Calculated properties

r2SCAN gives a Ga atom (bonded to 4 O; 3.60 Å from the defect) at interstitial H (charge +1; as a hydroxyl; nearest metals Ga at 2.4 Å, In at 2.6 Å, In at 2.8 Å, Zn at 2.9 Å and Ga at 3.1 Å) in melt-quenched amorphous InGaZnO4 (quench rate 270 K/ps) (remark: such values missed their lab check; a learned potential made the glass) a ⁷¹Ga QCC (C_Q) of -14.0 MHz and an EFG tensor asymmetry of 0.78.